Simulation summary

At the PBEsol level, CaAl₂Se₄ (I4̄, no. 82) shows an elastic constant C33 of 26.00 GPa, an elastic constant C44 of 16.72 GPa, a Poisson's ratio (Hill average) of 0.272, a longitudinal speed of sound in a polycrystal of 3.589 km/s, a transverse speed of sound in a polycrystal of 2.010 km/s and an elastic Debye temperature of 227.0 K.
At the PBEsol level, NbRuSi (P4/nmm, no. 129) shows an elastic constant C33 of 402.3 GPa, an elastic constant C44 of 81.58 GPa, a Drude plasma energy (mean over directions) of 4.109 eV, a Drude plasma energy (in the basal plane) of 4.638 eV, a Drude plasma energy (along c) of 2.763 eV and a resistivity times mean free path, ρλ (mean over directions) of 11.10 10⁻¹⁶ Ω m².
At the r2SCAN level, Ga₂O₃ (R3̄, no. 148) shows an elastic constant C33 of 257.5 GPa, an elastic constant C44 of 69.13 GPa, a Poisson's ratio (Hill average) of 0.284, a longitudinal speed of sound in a polycrystal of 7.144 km/s, a transverse speed of sound in a polycrystal of 3.922 km/s and an elastic Debye temperature of 600.6 K. In experiments on Ga2O3 (C2/m), the Debye temperature is 738 K. In experiments on Ga2O3 (β, C2/m), the Poisson's ratio is 0.295 (single crystal).
According to PBEsol, CaCuRuSi2 (I-4m2) has an elastic constant C33 of 190.8 GPa, an elastic constant C44 of 75.73 GPa, a Poisson's ratio (Hill average) of 0.279, a longitudinal speed of sound in a polycrystal of 6.095 km/s, a transverse speed of sound in a polycrystal of 3.375 km/s and an elastic Debye temperature of 444.2 K.
At the PBEsol level, RaCd₂Bi₂ (P3̄m1, no. 164) shows an elastic constant C33 of 54.27 GPa, an elastic constant C44 of 0.40 GPa and a Poisson's ratio (Hill average) of 0.421.
At the PBEsol level, Ir₃Ga₂Al (P4/mmm, no. 123) shows an elastic constant C33 of 306.6 GPa, an elastic constant C44 of 85.65 GPa, a Drude plasma energy (mean over directions) of 4.308 eV, a Drude plasma energy (in the basal plane) of 4.339 eV, a Drude plasma energy (along c) of 4.245 eV and a resistivity times mean free path, ρλ (mean over directions) of 21.28 10⁻¹⁶ Ω m².
According to rVV10, Hf₃Zr₂S₆Se₄ (P3m1, no. 156) has an elastic constant C33 of 42.86 GPa, an elastic constant C44 of 10.14 GPa and a Poisson's ratio (Hill average) of 0.239.
According to PBEsol, W₂Au₃Zn (P4/mmm, no. 123) has an elastic constant C33 of 251.7 GPa, an elastic constant C44 of 74.17 GPa, a Drude plasma energy (mean over directions) of 6.132 eV, a Drude plasma energy (in the basal plane) of 6.951 eV, a Drude plasma energy (along c) of 4.019 eV and a resistivity times mean free path, ρλ (mean over directions) of 8.643 10⁻¹⁶ Ω m².
At the PBEsol level, Sc₂NbB₆ (P6/mmm, no. 191) shows an elastic constant C33 of 430.9 GPa, an elastic constant C44 of 251.1 GPa, a Poisson's ratio (Hill average) of 0.119, a longitudinal speed of sound in a polycrystal of 10.74 km/s, a transverse speed of sound in a polycrystal of 7.066 km/s and an elastic Debye temperature of 1090 K.
According to PBEsol, CsLi₂TeI (I4mm, no. 107) has an elastic constant C33 of 20.69 GPa, an elastic constant C44 of 7.96 GPa, a Poisson's ratio (Hill average) of 0.244, a longitudinal speed of sound in a polycrystal of 2.541 km/s, a transverse speed of sound in a polycrystal of 1.479 km/s and an elastic Debye temperature of 153.2 K.
At the PBEsol level, GaAl₃AsBi₃ (P3m1, no. 156) shows an elastic constant C33 of 99.64 GPa, an elastic constant C44 of 19.09 GPa, a Poisson's ratio (Hill average) of 0.290, a longitudinal speed of sound in a polycrystal of 3.591 km/s, a transverse speed of sound in a polycrystal of 1.952 km/s and an elastic Debye temperature of 209.6 K.
At the PBEsol level, rhombohedral BaTiO₃ (at 4 GPa) shows an elastic constant C33 of 304.3 GPa, an elastic constant C44 of 62.50 GPa, a Poisson's ratio (Hill average) of 0.281, a longitudinal speed of sound in a polycrystal of 6.465 km/s, a transverse speed of sound in a polycrystal of 3.568 km/s and an elastic Debye temperature of 512.3 K. In experiments on BaTiO3 (P4mm) at ambient pressure, the longitudinal speed of sound is 5.5 km/s and the transverse speed of sound is 3.16 km/s (ceramic, poled, 90° cut to poling axis). In experiments on BaTiO3 (tetragonal, P4mm) at ambient pressure, the Poisson's ratio is 0.332 (293 K, polycrystal average from single-crystal data).